Calculated properties

cyclo[CH2CHCHCH2CHCHCHCH] adsorbed on an Al/Cu-terminated θ-CuAl2(101) slab by rev-vdW-DF2 (remark: the surface itself rearranges) => zero-point energy change on adsorption (ΔZPE) 0.01 eV, q_Bader(ads) -1.38 e, work-function difference between the surface with and without the adsorbate, one adsorbate per 1.41 nm² -0.58 eV, maximum harmonic vibrational wavenumber of the adsorbate 2997 cm-1
CH3I adsorbed on Al-terminated D023-ZrAl3(110) by rev-vdW-DF2 => zero-point energy change on adsorption (ΔZPE) 0.01 eV, q_Bader(ads) -0.05 e, work-function difference between the surface with and without the adsorbate, one adsorbate per 1.47 nm² -0.40 eV, maximum harmonic vibrational wavenumber of the adsorbate 3111 cm-1
Al(CH2CHCH2)Cl2(ads) on NiAl(100) with Al termination by rev-vdW-DF2 => zero-point energy change on adsorption (ΔZPE) -0.02 eV, q_Bader(ads) -2.62 e, work-function difference between the surface with and without the adsorbate, one adsorbate per 1.0 nm² 0.50 eV, maximum harmonic vibrational wavenumber of the adsorbate 2943 cm-1
CH2CHNH2 adsorbed on Al-terminated Ni2Al3(10-11) by rev-vdW-DF2 => zero-point energy change on adsorption (ΔZPE) 0.05 eV, q_Bader(ads) -1.46 e, work-function difference between the surface with and without the adsorbate, one adsorbate per 1.21 nm² -0.38 eV, maximum harmonic vibrational wavenumber of the adsorbate 3366 cm-1